Computed values

r2SCAN+U run on Ba3MnTa2O9 (P-3m1) finished: per-axis rms displacement of Ba atoms from equilibrium at 0 K = 0.036 Å, per-axis rms displacement of Mn atoms from equilibrium at 0 K = 0.042 Å, per-axis rms displacement of Ta atoms from equilibrium at 0 K = 0.026 Å, per-axis rms displacement of O atoms from equilibrium at 0 K = 0.060 Å
r2SCAN+rVV10 run on triclinic PtAu2F8 (No. 2) finished: per-axis rms displacement of Pt atoms from equilibrium at 0 K = 0.032 Å, per-axis rms displacement of Au atoms from equilibrium at 0 K = 0.033 Å, per-axis rms displacement of F atoms from equilibrium at 0 K = 0.065 Å
r²SCAN run on rock salt hafnium carbide finished: per-axis rms displacement of Hf atoms from equilibrium at 0 K = 0.025 Å, per-axis rms displacement of C atoms from equilibrium at 0 K = 0.051 Å
r²SCAN run on LiPdGaF6 (P-31c) finished: per-axis rms displacement of Li atoms from equilibrium at 0 K = 0.086 Å, per-axis rms displacement of Pd atoms from equilibrium at 0 K = 0.035 Å, per-axis rms displacement of Ga atoms from equilibrium at 0 K = 0.038 Å, per-axis rms displacement of F atoms from equilibrium at 0 K = 0.061 Å
r²SCAN run on UTiNb2O10 (Fddd) finished: per-axis rms displacement of U atoms from equilibrium at 0 K = 0.031 Å, per-axis rms displacement of Ti atoms from equilibrium at 0 K = 0.041 Å, per-axis rms displacement of Nb atoms from equilibrium at 0 K = 0.033 Å, per-axis rms displacement of O atoms from equilibrium at 0 K = 0.063 Å
r²SCAN run on LaCo2B2 (I4/mmm) finished: per-axis rms displacement of La atoms from equilibrium at 0 K = 0.035 Å, per-axis rms displacement of Co atoms from equilibrium at 0 K = 0.036 Å, per-axis rms displacement of B atoms from equilibrium at 0 K = 0.058 Å
r2SCAN+U run on gammas-lithium iron silicate finished: per-axis rms displacement of Li atoms from equilibrium at 0 K = 0.079 Å, per-axis rms displacement of Fe atoms from equilibrium at 0 K = 0.046 Å, per-axis rms displacement of Si atoms from equilibrium at 0 K = 0.042 Å, per-axis rms displacement of O atoms from equilibrium at 0 K = 0.056 Å
r²SCAN run on beta-GaO(OH) (Pmn21) finished: per-axis rms displacement of Ga atoms from equilibrium at 0 K = 0.036 Å, per-axis rms displacement of O atoms from equilibrium at 0 K = 0.051 Å, per-axis rms displacement of H atoms from equilibrium at 0 K = 0.113 Å
r²SCAN run on Y2Si4CN6 (P21/c) finished: per-axis rms displacement of Y atoms from equilibrium at 0 K = 0.037 Å, per-axis rms displacement of Si atoms from equilibrium at 0 K = 0.039 Å, per-axis rms displacement of C atoms from equilibrium at 0 K = 0.047 Å, per-axis rms displacement of N atoms from equilibrium at 0 K = 0.053 Å
r2SCAN+rVV10 run on triclinic NbS2Br2 (No. 2) finished: per-axis rms displacement of Nb atoms from equilibrium at 0 K = 0.036 Å, per-axis rms displacement of S atoms from equilibrium at 0 K = 0.053 Å, per-axis rms displacement of Br atoms from equilibrium at 0 K = 0.046 Å
r²SCAN run on β-tantalum oxynitride (No. 14) finished: per-axis rms displacement of Ta atoms from equilibrium at 0 K = 0.025 Å, per-axis rms displacement of O atoms from equilibrium at 0 K = 0.052 Å, per-axis rms displacement of N atoms from equilibrium at 0 K = 0.048 Å
r²SCAN run on D019 MoRh3 (No. 194) finished: per-axis rms displacement of Mo atoms from equilibrium at 0 K = 0.032 Å, per-axis rms displacement of Rh atoms from equilibrium at 0 K = 0.032 Å
r²SCAN run on cuprostibite (dicopper antimonide) finished: per-axis rms displacement of Cu atoms from equilibrium at 0 K = 0.049 Å, per-axis rms displacement of Sb atoms from equilibrium at 0 K = 0.038 Å
r2SCAN+rVV10 run on rock-salt SrTe (Fm-3m) finished: per-axis rms displacement of Sr atoms from equilibrium at 0 K = 0.045 Å, per-axis rms displacement of Te atoms from equilibrium at 0 K = 0.041 Å
r2SCAN+U run on triclinic MnNbO3 (No. 2) finished: per-axis rms displacement of Mn atoms from equilibrium at 0 K = 0.044 Å, per-axis rms displacement of Nb atoms from equilibrium at 0 K = 0.032 Å, per-axis rms displacement of O atoms from equilibrium at 0 K = 0.055 Å
r²SCAN run on potassium dawsonite (KAl(CO3)(OH)2) finished: per-axis rms displacement of K atoms from equilibrium at 0 K = 0.063 Å, per-axis rms displacement of Al atoms from equilibrium at 0 K = 0.048 Å, per-axis rms displacement of H atoms from equilibrium at 0 K = 0.128 Å, per-axis rms displacement of C atoms from equilibrium at 0 K = 0.054 Å, per-axis rms displacement of O atoms from equilibrium at 0 K = 0.062 Å
r²SCAN run on Hf3AlN (Cmcm) finished: per-axis rms displacement of Hf atoms from equilibrium at 0 K = 0.028 Å, per-axis rms displacement of Al atoms from equilibrium at 0 K = 0.048 Å, per-axis rms displacement of N atoms from equilibrium at 0 K = 0.051 Å
r²SCAN run on trigonal Zn2SeS (No. 156) finished: per-axis rms displacement of Zn atoms from equilibrium at 0 K = 0.048 Å, per-axis rms displacement of Se atoms from equilibrium at 0 K = 0.041 Å, per-axis rms displacement of S atoms from equilibrium at 0 K = 0.050 Å
r²SCAN run on zavaritskite (bismuth oxyfluoride) finished: per-axis rms displacement of Bi atoms from equilibrium at 0 K = 0.032 Å, per-axis rms displacement of O atoms from equilibrium at 0 K = 0.061 Å, per-axis rms displacement of F atoms from equilibrium at 0 K = 0.074 Å
r²SCAN run on Ca4Ta2O9 (P-3c1) finished: per-axis rms displacement of Ca atoms from equilibrium at 0 K = 0.046 Å, per-axis rms displacement of Ta atoms from equilibrium at 0 K = 0.028 Å, per-axis rms displacement of O atoms from equilibrium at 0 K = 0.056 Å
r²SCAN run on tetragonal YAcO2Se (No. 99) finished: per-axis rms displacement of Y atoms from equilibrium at 0 K = 0.036 Å, per-axis rms displacement of Ac atoms from equilibrium at 0 K = 0.030 Å, per-axis rms displacement of O atoms from equilibrium at 0 K = 0.057 Å, per-axis rms displacement of Se atoms from equilibrium at 0 K = 0.044 Å
r²SCAN run on Y3Ag3TeS8 (R-3m) finished: per-axis rms displacement of Ag atoms from equilibrium at 0 K = 0.066 Å, per-axis rms displacement of Y atoms from equilibrium at 0 K = 0.045 Å, per-axis rms displacement of Te atoms from equilibrium at 0 K = 0.039 Å, per-axis rms displacement of S atoms from equilibrium at 0 K = 0.056 Å
r²SCAN run on Ba3SiO5 (I4/mcm) finished: per-axis rms displacement of Ba atoms from equilibrium at 0 K = 0.038 Å, per-axis rms displacement of Si atoms from equilibrium at 0 K = 0.043 Å, per-axis rms displacement of O atoms from equilibrium at 0 K = 0.067 Å
r²SCAN run on tetragonal CaAg2Ge2 (No. 139) finished: per-axis rms displacement of Ca atoms from equilibrium at 0 K = 0.056 Å, per-axis rms displacement of Ag atoms from equilibrium at 0 K = 0.044 Å, per-axis rms displacement of Ge atoms from equilibrium at 0 K = 0.044 Å